{"formula": "cubic PdMg3", "sg": "Pm-3m, #221", "case": "(111) slab, 4.8 Å slab", "xc": "GGA-PBEsol", "specific surface energy [J m⁻²]": 0.9}
{"formula": "cristobalite-type boron arsenate", "sg": "I-4, #82", "case": "neutral As-site vacancy (VAs), 30-site supercell", "xc": "PBE+D3(BJ)", "total spin magnetic moment of the cell [μ_B]": 1, "maximum atom-resolved spin moment [μ_B]": 0.145}
{"formula": "orthorhombic PtNiSi2", "sg": "Pmn2_1, #31", "case": "(010) slab, 10.8 Å slab", "xc": "GGA-PBE", "average nearest-neighbour interatomic distance [angstrom]": 2.352, "geometric slab thickness excluding atomic radii [angstrom]": 9.740, "shortest interatomic distance d_min [angstrom]": 2.299}
{"formula": "HfO2", "sg": "P42/nmc", "case": "(100) surface, 7.2 Å film", "xc": "PW91", "remark": "doubtful: it includes the strain energy of another functional's geometry", "specific surface energy [J m⁻²]": 1.0}
{"formula": "fcc zirconium", "case": "(001) slab, 4.5 Å slab", "xc": "r²SCAN", "electron work function [eV]": 4.0, "experimental value": "Zr (P63/mmc): work function = 4.21 eV (polycrystal, thermionic)"}
{"formula": "CaF2", "sg": "Fm-3m", "case": "O substituting for F, 1 in 16", "xc": "GGA-PBE", "a-axis lattice constant [angstrom]": 5.520, "average distance from the dopant site to its 4 nearest neighbors [angstrom]": 2.404, "relative change in volume per atom [%]": 0.585}
{"formula": "TiWAl3Sn", "sg": "Fdd2", "xc": "GGA-PBEsol", "average bond length from Al to its 15 closest atoms [angstrom]": 3.259}
{"formula": "hexagonal Rb3Cr2Cl9", "sg": "P6_3/mmc, #194", "case": "neutral Cr self-interstitial (Cr_i), 28-site supercell", "xc": "r²SCAN", "total spin magnetic moment of the cell [μ_B]": 18, "maximum atom-resolved spin moment [μ_B]": 3.899}
{"formula": "anti-CdCl2-type cesium oxide", "sg": "R-3m, #166", "case": "(11-20) slab, 6.2 Å slab", "xc": "r²SCAN", "specific surface energy [J m⁻²]": 0.2}
{"formula": "tetragonal magnesium scandium sulfide (MgSc2S4)", "sg": "I4_1/amd, #141", "case": "Al-for-Sc substitution (AlSc), 1/8 substitution", "xc": "GGA-PBEsol", "a-axis lattice constant [angstrom]": 7.456, "unit-cell parameter c [angstrom]": 10.51, "average distance from the dopant site to its 6 nearest neighbors [angstrom]": 2.438, "relative change in volume per atom [%]": -1.426}
{"formula": "monoclinic In3Sn2", "sg": "C2/m, #12", "xc": "PET-OMAD-S (machine-learned potential)", "remark": "doubtful: it relaxed to a cell whose proportions differ from the given one's by over 8%", "V/N [Å^3/atom]": 26}
{"formula": "orthorhombic Rb2CdI3Cl", "sg": "Immm, #71", "xc": "GGA-PBEsol", "remark": "doubtful", "hole conductivity effective mass (directional harmonic mean) [mₑ]": 1.285}